Simulation summary

formula; system; theory; remark; result
Al_Si + H near the 4H-SiC/SiO2 interface (polar faces); depth 5.9 Å in the 4H-SiC, SiO2 on Si-face (0001), interface 1; HSE; one site in one model; net spin moment (charge state 0) 0.00 μB
V_O–2H complex near the o-Hf0.5Zr0.5O2(100)/a-Al2O3 interface; 0.0 Å into the a-Al2O3 from interface 1; HSE; one site in one model; "net spin moment (charge state +1) 1 μB; largest Hirshfeld spin of one atom, on Zr (charge state +1) 0.38 μB"
Si vacancy defect near the (001) Si/Si3N4 interface; depth 3.8 Å in Si (interface 1), site coordinated by 4 Si; HSE; one site in one model; "net spin moment (charge state +1) 1 μB; shortest distance across the vacancy, Si-Si (charge state +1) 2.78 Å; largest Hirshfeld spin of one atom, on Si (charge state +1) 0.44 μB"
N on O's site near the interface of SiO2 on the polar faces of GaN; 1.2 Å into the amorphous SiO2 from interface 2, the N face, (000-1), of GaN against SiO2, at a site bonded to 2 Si; HSE; one site in one model; "net spin moment (charge state +2) 1 μB; length of the N atom's shortest bond, to N (charge state +2) 1.367 Å; intrinsic atomic orbital (IAO) charge of the N atom (charge state +2) -0.44 e; largest Hirshfeld spin of one atom, on N (charge state +2) 0.50 μB"
Al vacancy in the interfacial region of pseudomorphic Al0.25Ga0.75N on GaN(0001); 1.0 Å deep in Al0.25Ga0.75N, from interface 2 (N-polar (000-1) GaN against Al0.25Ga0.75N), 4-fold N coordinated; HSE; "one site in one model; the defect moves or rebonds away from this site"; "net spin moment (charge state +3) 0.00 μB; shortest distance across the vacancy, N-N (charge state +3) 1.26 Å"
one Cl atom on free-standing monolayer h-BN with a four-vacancy pore of one removed N and its three neighbours, its 6 rim atoms exchanged for O; position: landing site; RPBE-D3(0) on r²SCAN+rVV10 geometries; -; net spin moment 1 μB
interfacial N dangling bond backed by two Ga and one Al, with F added, in SiO2 on the polar faces of Al0.25Ga0.75N; N-face Al0.25Ga0.75N(000-1)/SiO2, interface no. 2, 1.1 Å on the Al0.25Ga0.75N side; HSE; "one site in one model; the passivant doesn't stay bonded at the defect; the defect moves or rebonds away from this site"; "net spin moment (charge state -2) 0.00 μB; length of the F atom's shortest bond, to Si (charge state -2) 1.743 Å; intrinsic atomic orbital (IAO) charge of the F atom (charge state -2) -0.53 e"
monolayer penta-PdS2 (free-standing) containing Ag_Pd; -; HSE; such sites, shapes and spins missed their lab check; "net spin moment (charge -1) 0.0 μB; distance from the Ag atom to its nearest neighbour, S (charge -1) 2.51 Å; Bader charge of the Ag atom (charge -1) 0.45 e"
interstitial O near the interface of amorphous HfO2 on amorphous In2O3; 0.0 Å into the amorphous HfO2 from interface 1, bonded to 1 Hf + 2 O at charge +2, bonded to 2 Hf + 1 In at charge -2; HSE; one site in one model; "net spin moment (charge state 0) 0.00 μB; length of the O atom's shortest bond, to O (charge state 0) 1.453 Å; intrinsic atomic orbital (IAO) charge of the O atom (charge state 0) -0.42 e"
Hf on B's site in free-standing monolayer h-BN; -; HSE; such sites, shapes and spins missed their lab check; "net spin moment (charge -1) 0.0 μB; distance from the Hf atom to its nearest neighbour, N (charge -1) 2.01 Å; Bader charge of the Hf atom (charge -1) 1.14 e"
interstitial H near the interface of SiO2 on Si(110); 4.4 Å into the amorphous SiO2 from interface 1, bonded to 1 O at charge +1, bonded to 1 Si at charge -1; HSE; "one site in one model; its depth differs with its charge"; "net spin moment (charge state +1) 0.00 μB; length of the H atom's shortest bond, to O (charge state +1) 1.054 Å; intrinsic atomic orbital (IAO) charge of the H atom (charge state +1) 0.40 e"
O vacancy with added NH near the interface of SiO2 on relaxed Si0.25Ge0.75(001); 0.0 Å into the a-SiO2 from interface 1; HSE; one site in one model; net spin moment (charge state 0) 0.00 μB
O interstitial near the amorphous HfO2/amorphous Al2O3 interface; 4.4 Å deep in the a-HfO2 layer measured from interface 2, with bonds to 1 Hf and 2 O when charged +2, and to 3 Hf when charged -2; HSE; one site in one model; "net spin moment (charge state -2) 0.00 μB; length of the O atom's shortest bond, to Hf (charge state -2) 2.100 Å; intrinsic atomic orbital (IAO) charge of the O atom (charge state -2) -0.81 e"
As vacancy in the interfacial region of pseudomorphic In0.5Ga0.5As on InP(001); 0.8 Å into In0.5Ga0.5As from interface 1, local environment 1 Ga + 3 In; HSE; one site in one model; "net spin moment (charge state +3) 0.00 μB; shortest distance across the vacancy, In-In (charge state +3) 4.97 Å"
V_O–NH complex near the a-Al2O3/β-Ga2O3(-201) interface; 1.1 Å into the a-Al2O3 from interface 1; HSE; "one site in one model; the passivant doesn't stay bonded at the defect"; net spin moment (charge state +4) 0.00 μB
SiO2 on Si0.75Ge0.25(001) strained to Si; Si dangling bond (backed by two Si and one Ge, a centre of the Pb family) with added O near the interface, 0.9 Å into the Si0.75Ge0.25 from interface 1; HSE; "one site in one model; the passivant also bonds to other atoms; its rebonding leaves an atom further out short of a bond"; "net spin moment (charge state 0) 1 μB; length of the O atom's shortest bond, to Si (charge state 0) 1.640 Å; intrinsic atomic orbital (IAO) charge of the O atom (charge state 0) -0.89 e; largest Hirshfeld spin of one atom, on Si (charge state 0) 0.56 μB"